Simulation summary

Within Boltzmann equation in r2SCAN, tetragonal Mg2GeSiP4 (space group I-4) is found to have a fraction of the phonon thermal conductivity carried by interband tunneling at 300 K (r2SCAN BTE) of 0.51 %, a ratio of maximum to minimum directional lattice thermal conductivity at 300 K from the Boltzmann transport equation with the r2SCAN functional of 1.02, a lowest principal lattice thermal conductivity at 300 K from the phonon Boltzmann equation with r2SCAN force constants of 21.47 W m-1 K-1, a ⟨Γ/ω⟩ (phonon BTE, r2SCAN, 300 K) of 0.59 % and a lattice thermal conductivity (κxx + κyy + κzz)/3 at 300 K in r2SCAN of 21.6 W m-1 K-1.